Computed values

- NbVAu [#8]: r²SCAN volume 16 Å³ per atom
- Na3AgU2S6 [#12]: r²SCAN magnetic moment 0.3 μB per atom
- CuAlGe2S6 [#15]: r²SCAN electron density of states mass 0.82 m_e, effective density of conduction states at 300 K 1.9e+19 per cm³, distance to the next conduction band 0.12 eV, hole mass 1.9 m_e, hole density of states mass 3.3 m_e, effective density of valence states at 300 K 1.5e+20 per cm³
- Tl2Sc2ZrSe6 [#12]: r2SCAN+rVV10 electron effective mass 0.88 electron masses
- Bi2GaSe4Cl [#12]: r2SCAN+rVV10 electron density of states mass 0.44 m_e, effective density of conduction states at 300 K 7.3e+18 per cm³, distance to the next conduction band 1.19 eV, hole mass 0.54 m_e, hole density of states mass 1.9 m_e, effective density of valence states at 300 K 6.7e+19 per cm³
- Pb2Mn(BO3)2 [#12]: r2SCAN+U sizes of spin moments (with spin-orbit coupling, Mn) 4.25 μB
- La2Mg12Pt7 [#174]: r²SCAN formation energy -0.8 eV per atom
- LiCuMn2O6 [Cm]: HSE calculated band gap 2.1 eV
- Li3HfV2S6 [#12]: r²SCAN calculated least direct gap 0.43 eV, calculated band gap with spin-orbit coupling 0.42 eV
- Hf3MnB7 [#63]: r²SCAN volume 10 Å³ per atom
- CaPd3Ge [P4mm]: r²SCAN states at the Fermi level 0.23 per eV per atom
- Y3Au2Ga7 [#65]: r²SCAN interband ε2 (3 eV) 14, interband ε2 (5 eV) 8.2